gaseous Ru(CO)4 (name: tetracarbonylruthenium) was studied in ωB97X-D3(BJ), where its shortest Ru–C bond length (central atom to ligand) equals 1.912 angstrom, its max. central atom-ligand distance d(Ru-C) equals 1.949 angstrom, its smallest angle subtended at ruthenium by two bonded carbon atoms equals 91 deg and its largest C–Ru–C bond angle equals 175 deg.